formula  symmetry  case  method  remark  DFT-r2SCAN energy of side-by-side H₂O dissociation products [eV]
Ba1 Cu2 Sb2  I4/mmm, #139  (116) surface  DFT (r2SCAN)  on (116), O next to Ba and Cu, H to Ba, Cu and Sb  -0.54
Al3 Ta1 Zr4  I4/mcm, #140  (411) surface  DFT (r2SCAN)  on (411), O next to Al and Zr, H to Ta and Zr  -3.02
Ir2 Mo1  Pnma, #62  (010) surface  DFT (r2SCAN)  on (010), O next to Mo, H to Ir  -1.67
Bi3 Sr1  Pm3̄m, #221  (111) surface  DFT (r2SCAN)  on (111), next to Bi and Sr  0.30
C2 Hf1 Ta2  Immm, #71  (103) surface  DFT (r2SCAN)  on (103), next to Hf and Ta  -2.36
ZrNi3Si2  C2/m  (100) surface  DFT (r2SCAN)  on the first side of (100), next to Ni and Zr  -2.66
MgZrAg  P4/nmm  (001) surface  DFT (r2SCAN)  on (001), next to Mg  -1.90
Heusler Co₂FeGe  Fm3̄m, #225  (110) surface  DFT (r2SCAN)  on (110), next to Co and Fe  -0.82